orthorhombic Ca2 Mn3 O7 Y1 (space group Pmmm, #47) / PBE+U / total magnetic moment per atom: 1.00 μB/atom
hexagonal Pt7 Si4 (space group P-6m2, #187) / PBE / formation enthalpy: -0.41 eV/atom